crystal & symmetry & functional & result \\
\hline
TlHgNpBr$_6$ (thallium mercury neptunium bromide) & P312, no. 149 & HSE & calculated least direct gap 1.82 eV \\
SiSeS & Ima2 & GW (G0W0 from r2SCAN) & calculated least direct gap 4.37 eV; quasiparticle weight at valence top 0.78; quasiparticle weight at conduction bottom 0.81; calculated band gap with spin-orbit coupling 4.17 eV; calculated least direct gap with spin-orbit coupling 4.37 eV \\